DFT results

Within PBEsol on HSE06 geometries, a Ga vacancy defect (Vac_Ga) in monoclinic gallium oxide (charge -1, spin 1, on the Ga site with 4 O at a mean 1.84 Å, about C2h symmetry, nucleus: O with 2 Ga at 1.97 to 1.98 Å, with the most spin, mean of 2 alike) is found to have an isotropic ¹⁷O hyperfine coupling a of -13.3 MHz, an axial ¹⁷O hyperfine coupling b (A∥ = a + 2b) of -54.6 MHz, a quadrupole coupling eQVzz/h of ¹⁷O of -10.8 MHz and a net spin on the atom (in its Voronoi cell) of 0.757 electrons.
Mo substituting for Hf (Mo_Hf) in m-hafnium oxide (charge -2, spin 1, about C1 symmetry, nucleus: O with 3 Hf at 2.08 to 2.23 Å and 1 Mo at 2.29 Å, 2.29 Å from the atom with the most spin) was studied in PBEsol on HSE06 geometries (remark: this charge is never the stable one), where its isotropic ¹⁷O hyperfine coupling a equals -4.95 MHz, its axial ¹⁷O hyperfine coupling b (A∥ = a + 2b) equals -2.18 MHz, its quadrupole coupling eQVzz/h of ¹⁷O equals -1.79 MHz and its net spin on the atom (in its Voronoi cell) equals 0.034 electrons.
Within DD-PBE0 on HSE06 geometries, the Al-vacancy pair (Al_Zn–Vac_Zn) in wurtzite zinc oxide (charge +1, spin 1, about Cs symmetry, nucleus: O with 3 Zn at 2.00 to 2.01 Å, with the most spin, mean of 2 alike) is found to have an isotropic ¹⁷O hyperfine coupling a of -25.7 MHz, an axial ¹⁷O hyperfine coupling b (A∥ = a + 2b) of -61.8 MHz, a quadrupole coupling eQVzz/h of ¹⁷O of -13.0 MHz and a net spin on the atom (in its Voronoi cell) of 0.843 electrons.
Within PBEsol on HSE06 geometries, Zr substituting for Al (Zr_Al) in alpha-alumina (charge 0, spin 1/2, about C1 symmetry, nucleus: O with 3 Al at 1.83 to 1.99 Å and 1 Zr at 2.19 Å, 2.19 Å from the atom with the most spin) is found to have an isotropic ¹⁷O hyperfine coupling a of -7.38 MHz, an axial ¹⁷O hyperfine coupling b (A∥ = a + 2b) of -3.34 MHz, a quadrupole coupling eQVzz/h of ¹⁷O of 2.55 MHz and a net spin on the atom (in its Voronoi cell) of 0.041 electrons.